DFT results

Formula	Symmetry	Case	Method	Result
epsilon-HfH2	I4/mmm	(100) surface, 5.2 Å film	DFT-r2SCAN	calculated energy gap 0.00 eV
HfZrGe2O8	I-4m2	-	MACE-MPA-0 (machine-learned potential)	C44 76.91 GPa; ω_max(Γ) of the simulation cell 850.5 cm^-1; Hill-averaged Poisson ratio 0.325; polycrystalline P-wave velocity 6.889 km/s; polycrystalline shear wave velocity 3.506 km/s; Θ_D (elastic) 510.4 K